DFT results

diamond cubic silicon (space group Fd-3m), V_Si–B_Si complex, charge 0, Cs symmetry, local vibrational mode: the highest of 2 by r2SCAN meta-GGA → mode kinetic energy fraction on the defect B 0.78, fraction of the mode's kinetic energy on a Si atom 2.03 Å from the defect's B atom (larger fraction of 2 such atoms) 0.11, squared amplitude of the normalised mass-weighted eigenvector on a Si atom 2.03 Å from the defect B, smaller of 2 such values 0.10, angle of the mode eigenvector to a ⟨110⟩ axis at the defect's boron atom 3 °
alpha-Al2O3 (space group R-3c), C on Al's site next to a vacancy of O, charge +3, C1 symmetry, local vibrational mode: the highest of 3 by r2SCAN meta-GGA → mode kinetic energy fraction on the defect C 0.74, kinetic energy distribution (KED) fraction for the more strongly contributing of 2 O atoms located 1.29 Å from the defect C 0.15, mode kinetic energy fraction on O at 1.29 Å from the defect C atom (lower value of 2 such neighbors) 0.07, angle between the c axis and the displacement of the defect C atom 88 °
m-hafnia, H_i–F_i complex, charge 0, C1 symmetry, local vibrational mode: the 2nd highest of 2, a bend or wag of H across its bond to O by r2SCAN meta-GGA → mode kinetic energy fraction on the defect H 0.83, mode kinetic energy fraction on O at 0.97 Å from the defect's H 0.10
beta-silicon nitride, Hf_Si–B_Si complex, charge -1, C1 but nearly Cs symmetry, local vibrational mode: the 2nd highest of 3, in a phonon gap by r2SCAN meta-GGA → mode kinetic energy fraction on the defect B 0.21, kinetic energy distribution (KED) fraction for the more strongly contributing of 2 N atoms located 1.58 Å from the defect B 0.12, mode kinetic energy fraction on N at 1.51 Å from the defect's B 0.09, normalised kinetic energy distribution (KED) weight of the N atom contributing more to the mode out of 2 nearby 0.09, fractional contribution of a nearby nitrogen atom to the kinetic energy of the mode (lesser of 2 such contributions) 0.09, mode kinetic energy fraction on N at 1.58 Å from the defect B atom (lower value of 2 such neighbors) 0.04
HfZrO4 (space group Pc), C on O's site next to Si on Hf's site, polar orthorhombic phase, Hf and Zr in alternate (001) planes, charge +4, at a 4-fold site of O, C1 symmetry, local vibrational mode: the 3rd highest of 5, mainly a stretch of O-Si by r2SCAN meta-GGA → mode kinetic energy fraction on O at 1.66 Å from the defect's Si 0.53, mode kinetic energy fraction on the defect Si 0.33, mode kinetic energy fraction on O at 1.68 Å from the defect's Si 0.07
3C-silicon carbide (space group F-43m), H_i, 3C polytype, charge -1, Td symmetry, local vibrational mode: the only one, 3-fold degenerate by r2SCAN meta-GGA → mode kinetic energy fraction on the defect H 0.94
zircon-type hafnium orthosilicate, H_i–Si_Hf complex, charge -1, C1 symmetry, local vibrational mode: the 4th highest of 4, mainly a stretch of O-Si, in a phonon gap by r2SCAN meta-GGA → mode kinetic energy fraction on O at 1.72 Å from the defect's Si 0.41, mode kinetic energy fraction on the defect Si 0.21, kinetic energy fraction of the mode localized on a Si atom near the defect 0.04, mode kinetic energy fraction on the defect H 0.02, mode kinetic energy fraction on O at 1.66 Å from the defect's Si 0.02, angle between the c axis and the displacement of the defect Si atom 45 °
alpha-quartz silicon dioxide (space group P3221), Hf_Si–C_Si complex, charge 0, C1 symmetry, local vibrational mode: the 5th highest of 5, mostly of atoms other than the defect's C, in a phonon gap by r2SCAN meta-GGA (remark: the structure may be metastable in r2SCAN; may lie within the host's longitudinal optical band) → mode kinetic energy fraction on O at 1.42 Å from the defect's C 0.33, mode kinetic energy fraction on O at 1.40 Å from the defect's C 0.26, normalised kinetic energy distribution (KED) weight of the Si atom contributing more to the mode out of 2 nearby 0.14, fractional contribution of a nearby silicon atom to the kinetic energy of the mode (lesser of 2 such contributions) 0.14, mode kinetic energy fraction on O at 1.36 Å from the defect's C 0.03, mode kinetic energy fraction on O at 1.39 Å from the defect's C 0.03
wurtzite gallium(III) nitride, Si_Ga–Li_Ga complex, charge -1, Cs symmetry, local vibrational mode: the 5th highest of 5 found about its light atoms, in a phonon gap by r2SCAN meta-GGA (remark: further local modes may be missing) → mode kinetic energy fraction on the defect Si 0.39, kinetic energy distribution (KED) fraction for the more strongly contributing of 2 N atoms located 1.80 Å from the defect Si 0.10, mode kinetic energy fraction on N at 1.80 Å from the defect Si atom (lower value of 2 such neighbors) 0.08, mode kinetic energy fraction on N at 1.79 Å from the defect's Si 0.07, kinetic energy fraction of the mode localized on a Li atom near the defect 0.03, angle between the c axis and the displacement of the defect Si atom 88 °
diamond-cubic Ge (space group Fd-3m), In on Ge's site next to interstitial H, at the measured lattice, charge 0, Cs symmetry, local vibrational mode: the 3rd highest of 3, a bend or wag of H across its bonds to Ge and In by r2SCAN meta-GGA (remark: the cell may be too small) → mode kinetic energy fraction on the defect H 0.75, normalised kinetic energy distribution (KED) weight of the Ge atom contributing more to the mode out of 2 nearby 0.08, fractional contribution of a nearby germanium atom to the kinetic energy of the mode (lesser of 2 such contributions) 0.08, angle of the mode eigenvector to a ⟨110⟩ axis at the defect's hydrogen atom 0 °
magnesia (space group Fm-3m), F_O–B_Mg complex, charge +1, Cs symmetry, local vibrational mode: the 3rd highest of 3 by r2SCAN meta-GGA → mode kinetic energy fraction on the defect B 0.54, kinetic energy distribution (KED) fraction for the more strongly contributing of 2 O atoms located 1.55 Å from the defect B 0.07, mode kinetic energy fraction on O at 1.55 Å from the defect B atom (lower value of 2 such neighbors) 0.06, mode kinetic energy fraction on O at 1.52 Å from the defect's B 0.05, kinetic energy fraction of the mode localized on a Mg neighbor at 2.53 Å from the defect B 0.03, angle of the mode eigenvector to a ⟨110⟩ axis at the defect's boron atom 4 °
C (space group Fd-3m), interstitial C next to interstitial C, charge +1, C2h symmetry, local vibrational mode: the 3rd highest of 5 found about its light atoms, shared by the defect's C and C by r2SCAN meta-GGA (remark: the defect has a further local mode, which wasn't calculated) → mode kinetic energy fraction on one of the two defect C atoms 0.36, fraction of the mode's kinetic energy on the other of the two defect C atoms 0.36, weight in the mode's kinetic energy distribution (KED) of a single C at 1.33 Å from the defect C, highest of 4 such atoms 0.07, fraction of the mode's kinetic energy on one C atom 1.33 Å from the defect C (2nd largest among 4 such atoms) 0.07, fraction of the mode's kinetic energy on one C atom 1.33 Å from the defect C (3rd largest among 4 such atoms) 0.06, proportion of the mode's vibrational kinetic energy carried by one C neighbour 1.33 Å from the C of the defect (4th highest of 4 such neighbours) 0.06